Within r²SCAN, a (011) slab of NiPt3Si4 (Pm) (no spin) is found to have a surface energy γ of 1.34 J m⁻². Within r²SCAN, a (10-10) slab of α-aluminum fluoride (R-3c) is found to have a CO adsorption energy with the functional used in this calculation of -0.41 eV and an adsorbate bond length d(CO) of 1.118 Å. Within r²SCAN, CuS4TiV (Pmma) is found to have a calculated bandgap of 0.00 eV. AlV2O4 (P2/m) was studied in r²SCAN (remark: the magnetic order is undecided), where its magnetic moment equals 0.00 μ_B/atom. Al47B98Yb2 (P6/m) was studied in r²SCAN, where its V/N equals 8.6 Å^3/atom. Within r²SCAN, Ge3Th (Cmcm) is found to have a calculated density of 8.35 g/cm³, a decomposition energy ΔE_d (compound minus competing phases) of 60 meV atom⁻¹, a cohesive energy E_c of 4.84 eV atom⁻¹ and a DOS at the Fermi level of 0.36 per eV per atom. A (100) slab of Os4PbSb12 (Im-3) was studied in r²SCAN, where its surface energy γ equals 0.76 J m⁻². Within the study of a defect in HSE06 (with r2SCAN+rVV10's lattice and size correction), a vacancy on the iodine sublattice in CuI4Y (P4/nbm) is found to have a donor level below the CBM (HSE06) of 0.31 eV, a HSE06 defect acceptor level above the VBM of 2.64 eV and a depth of the deepest I vacancy level from the nearest band edge (HSE06) of 0.31 eV. ordered Hg0.25Cd0.75Se2 (R-3) was studied in r2SCAN+rVV10, where its shear modulus equals 19 GPa and its Young's modulus of elasticity equals 50 GPa. Within r²SCAN, Ba6ZnSnO2 (Imm2) is found to have a calculated density of 5.32 g/cm³, a decomposition energy ΔE_d (compound minus competing phases) of 30 meV atom⁻¹, a cohesive energy E_c of 3.64 eV atom⁻¹ and a DOS at the Fermi level of 0.33 per eV per atom. Bi2OSr4 (P4/nmm) was studied in SCAN, where its magnetic moment equals 0.00 μ_B/atom. Within r²SCAN, a (010) slab of Co2MoN3 (Imm2) is found to have a r2SCAN energy change on adsorption of H2O without dissociation of -0.96 eV. Ge3Ir2Te3 (R-3) was studied in r²SCAN, where its formation energy from the elements equals -0.40 eV atom⁻¹. GeKNa3Nb2O12Te (R3) was studied in r²SCAN, where its calculated density equals 4.95 g/cm³, its decomposition energy ΔE_d (compound minus competing phases) equals 48 meV atom⁻¹ and its cohesive energy E_c equals 5.03 eV atom⁻¹. BiCs3O (P3_1) was studied in r2SCAN+rVV10, where its shear modulus equals 7 GPa and its Young's modulus of elasticity equals 17 GPa. HfN4O2RbZr4 (P-6m2) was studied in r²SCAN, where its calculated bandgap equals 0.00 eV.